the reaction TiCpCl3* → TiCl3* + (Cp)* on Al-terminated Al3Ti(110) precovered with 17.1 Al per nm², 1.4 nm² cell; harmonic transition-state theory on optB88-vdW//rev-vdW-DF2 (remark: the same calculation in rev-vdW-DF2 missed its lab check on clean surfaces' barriers; the barrier may be too high, as the path starts above the reactants' lowest state; DFT didn't follow the whole path; may be too fast, as any rise to the separated fragments isn't counted); log10 k_fwd (s⁻¹) at 200 °C: -0.1; log10 k_fwd (s⁻¹) at 300 °C: 2.2; log10 k_fwd (s⁻¹) at 400 °C: 3.9; log10 of the reaction probability per gas-surface collision at 300 °C: -6.9
InN(0001) with co-adsorbed H on surrounding sites, reaction C2H5* → H* + C2H4(g) (β-hydride elimination; the group's β H atom goes to the In atom that bore the alkyl) at two neighbouring top atoms (In-C2H5 and In-H), H coverage of 3/4 monolayer, surface supercell of 1.30 nm²; r2SCAN+rVV10 (remark: not checked against measurements); reaction energy to the separated products: 1.57 eV; ΔE_r to the adsorbed product state, prior to desorption: 0.70 eV; desorption energy of the gaseous product: 0.86 eV
hydroxylated (-111) surface of monoclinic HfO2 (2.3 terminal OH/nm², 2.3 bridging OH/nm², 2.3 H2O/nm²), surface Hf atom (bonded to 6 O, and to 2 F of the adsorbate; 1.6 Å below the adsorbate-free surface's top heavy atom) beside reacted F2 (split into 2 × F (on Hf)), adsorbate coverage of 0.76 per nm²; r2SCAN ΔSCF on r2SCAN+rVV10 geometries (remark: its lab check passed, but had no case like this; its calibration, in a metal, may not carry over; other products may be lower; less sure for a transition metal in a compound); E_B(Hf 4f7/2) (adsorbate-free surface E_vac = 0, calibrated to one experimental line): 21.13 eV
gas-phase dissociative ionization e⁻ + TiEt4 → TiEt3⁺ (rearranged) + C2H5 + 2 e⁻; B2GP-PLYP-D3(BJ)//ωB97X-D3(BJ) (remark: not checked against measurements); thermodynamic threshold (T = 0 K): 7.96 eV
wurtzite zinc oxide, Ag–Ga complex (Ag_Zn–Ga_Zn), charge +1, spin 1/2, about C1 symmetry, nucleus: O with 3 Zn at 1.94 to 1.99 Å and 1 Ag at 2.08 Å, 2.08 Å from the atom with the most spin; r2SCAN on HSE06 geometries (remark: in a test radical the isotropic part was over 25% off the all-electron value); isotropic part of the ¹⁷O hyperfine tensor: -23.8 MHz; axial component of the ¹⁷O hyperfine tensor, (A∥ − A_iso)/2: -22.7 MHz
OH-terminated α-cristobalite SiO2(101) bearing 4.9 single Si–OH groups per square nanometer, C atom (bonded to H and 2 C; one of 3 alike) of intact adsorbed Sc(MeCp)3, adsorbate coverage of 0.61 per nm²; PBEsol ΔSCF on r2SCAN+rVV10 geometries (remark: its lab check passed, but had no case like this; partly dissociated, with a bond stretched by over 18%); E_B(C 1s) (adsorbate-free surface E_vac = 0, calibrated to one experimental line): 288.46 eV
β-gallium oxide (space group C2/m, no. 12), Be–C complex (Be_Ga–C_O), charge 0, spin 1/2, on the Ga site with 4 O at a mean 1.84 Å and the O site with 3 Ga at a mean 1.87 Å, about C1 symmetry, nucleus: Ga with 4 O at 1.81 to 2.01 Å, 2.83 Å from the atom with the most spin; HSE06 (remark: this charge is never the stable one; the isotropic part lacks core polarization); ⁶⁹Ga A-tensor eigenvalue of least magnitude: 82.3 MHz; ⁶⁹Ga A-tensor eigenvalue of intermediate magnitude: 83.2 MHz; ⁶⁹Ga principal hyperfine coupling constant (largest in magnitude): 101 MHz
clean Ge(100)-p(2×2) with buckled dimers, band of the antisymmetric N-C stretch of CH3 bonded to N (one mode per cell) at the reacting site after the step SiMe3(NMe2) → SiMe3* + NMe2*, simulation cell of 1.3 nm²; PBEsol (remark: the product may have lower forms); band position (harmonic approximation): 1189 1/cm